Calculated properties

quartz (SiO<sub>2</sub>) (space group P3<sub>2</sub>21), F–N complex (F<sub>i</sub>–N<sub>O</sub>), charge state 0, C1 symmetry by HSE06 at r²SCAN's lattice => N–F bond length at the defect 1.411 Å